First-principles data

At the HSE03 level, Zn2Co2N [P4/mmm] shows a density of states within about 0.4 eV of the Fermi energy of 0.244 states/eV per atom, a spin polarization near the Fermi level of -30.30 % and a maximum local spin moment of 1.191 Bohr magnetons.

At the DFT (r2SCAN) level, Ge1 O8 Pb3 [R-3] shows a calculated density of 9.722 g/cm³, a mean distance to the closest neighbouring atom of 2.004 angstrom, a cell length a of 7.263 angstrom, a c of 9.222 angstrom and an average distance from the Pb site to its 6 nearest neighbors of 2.196 angstrom.

At the DFT (r2SCAN) level, Ga1 Rh2 Zr1 [I4/mmm] shows a formation energy of -0.9 eV per atom.

According to r2SCAN+D3(BJ), La2 O6 Sc1 Y1 [P-6m2] has a hole conductivity effective mass (directional harmonic mean) of 1.585 m0, a highest zone-center phonon frequency of the computed cell of 652.3 cm^-1 and a mixing enthalpy with respect to P-6m2 LaYO<sub>3</sub> and P-6m2 LaScO<sub>3</sub> of 17.13 meV/atom.

According to BLYP, Ta1 W2 [Cmme] has a density of states within about 0.2 eV of the Fermi energy of 0.514 states/eV per atom.

According to DFT-PBEsol, Cd5 S4 Se1 [R3m] has a mean atomic volume of 25 Å³/atom.

According to DFT (r2SCAN), Pd1 Sb1 Sr1 [P-6m2] (+3% axial strain in the [1-100] direction) has a density of states within about 0.2 eV of the Fermi energy of 0.512 states/eV per atom, an average Fermi velocity of 6.001 10⁵ m/s, an E<sub>strain</sub> of 6.214 meV/atom and a uniaxial normal stress (compression negative) of 2.464 GPa.

At the PET-OMAD-S (machine-learned potential) level, Mg1 Pb4 S2 Se1 Te2 [C2/m] (remark: doubtful: the cell and its end members may not have kept one structure) shows a mixing enthalpy with respect to C2/m MgPb<sub>4</sub>S<sub>4</sub>Se and C2/m MgPb<sub>4</sub>Te<sub>4</sub>Se of 26.60 meV/atom.

According to PBE0+SOC, GaAl6As5Bi2 [R3m] (remark: doubtful: the k-points may have missed a band edge, or a crossing of bands) has a theoretical direct band gap of 0.428 eV.

At the DFT (LDA) level, ZnPdCu2 [P4/mmm] (remark: doubtful: the cell and its end members may not have kept one structure) shows a mixing enthalpy with respect to Pm-3m PdCu and Pm-3m ZnCu of -168.2 meV/atom.

At the mBEEF level, Ir1 Si1 Y2 [Amm2] shows a density of states within about 0.2 eV of the Fermi energy of 0.634 states/eV per atom and an average Fermi velocity of 3.279 10⁵ m/s.

At the PET-MAD-S 1.6 (machine-learned potential) level, Ge1 Hf4 Si3 [Pm] shows a bulk modulus B of 138 GPa.